At the r2SCAN+rVV10 level, Pt2Rb9C4I5 (space group No. 12) shows a bulk modulus of 20 GPa.